At the r2SCAN meta-GGA level, AlCaNdO6Ti (Pc) shows a K0 of 199 GPa.